DFT results

SrMoF5 (C2/c)
functional: r2SCAN+U
specific isochoric heat capacity cv at T = 298 K: 0.543 J/g·K

orthorhombic barium hydroxide bromide (Pnma)
functional: r2SCAN
specific isochoric heat capacity cv at T = 298 K: 0.348 J/g·K

monoclinic Cu2Sc2Ge4O13 (P2_1/m)
functional: r2SCAN
specific isochoric heat capacity cv at T = 298 K: 0.533 J/g·K

rhombohedral CoGe(BO3)2 (R-3)
functional: r2SCAN+U
specific isochoric heat capacity cv at T = 298 K: 0.600 J/g·K

orthorhombic BaAg2GeS4 (I222)
functional: r2SCAN
specific isochoric heat capacity cv at T = 298 K: 0.334 J/g·K

monoclinic Sr6Te3Se2S (C2/m)
functional: r2SCAN+rVV10
specific isochoric heat capacity cv at T = 298 K: 0.265 J/g·K

orthorhombic zinc indate (Pnma)
functional: r2SCAN
specific isochoric heat capacity cv at T = 298 K: 0.389 J/g·K

rhombohedral ZnAl10O16 (R3m)
functional: r2SCAN
specific isochoric heat capacity cv at T = 298 K: 0.731 J/g·K

rhombohedral Ca2AsI (R-3m)
functional: r2SCAN+rVV10
specific isochoric heat capacity cv at T = 298 K: 0.339 J/g·K

rhombohedral magnesium orthovanadate (R-3m)
functional: r2SCAN
specific isochoric heat capacity cv at T = 298 K: 0.763 J/g·K

monoclinic LiSr2Be(B2O5)(BO3) (P2_1/c)
functional: r2SCAN
specific isochoric heat capacity cv at T = 298 K: 0.655 J/g·K

delafossite silver indium oxide (R-3m)
functional: r2SCAN
specific isochoric heat capacity cv at T = 298 K: 0.322 J/g·K

monoclinic SmMoO4Cl (C2/m)
functional: r2SCAN
specific isochoric heat capacity cv at T = 298 K: 0.399 J/g·K

orthorhombic Al2SnO4F2 (Pnma)
functional: r2SCAN
specific isochoric heat capacity cv at T = 298 K: 0.578 J/g·K

3R-silver gallate
functional: r2SCAN
specific isochoric heat capacity cv at T = 298 K: 0.377 J/g·K

ScAlV2O6 (P1)
functional: r2SCAN+U
specific isochoric heat capacity cv at T = 298 K: 0.672 J/g·K

monoclinic Ca2NiTeO6 (P2_1/c)
functional: r2SCAN+U
specific isochoric heat capacity cv at T = 298 K: 0.531 J/g·K

γ-indium sesquiselenide
functional: r2SCAN+rVV10
specific isochoric heat capacity cv at T = 298 K: 0.256 J/g·K

KBS2O8 (P4/ncc)
functional: r2SCAN
specific isochoric heat capacity cv at T = 298 K: 0.736 J/g·K

Ba2CaTe3 (P-3m1)
functional: r2SCAN+rVV10
specific isochoric heat capacity cv at T = 298 K: 0.210 J/g·K

tetragonal CuSb2Xe4F20 (I-4)
functional: r2SCAN+rVV10
specific isochoric heat capacity cv at T = 298 K: 0.468 J/g·K

rhombohedral PdSnF6 (R-3)
functional: r2SCAN
specific isochoric heat capacity cv at T = 298 K: 0.495 J/g·K

cubic lithium gallium nitride (Ia-3)
functional: r2SCAN
specific isochoric heat capacity cv at T = 298 K: 0.890 J/g·K

monoclinic GdBiO4 (P2_1/c)
functional: r2SCAN
specific isochoric heat capacity cv at T = 298 K: 0.280 J/g·K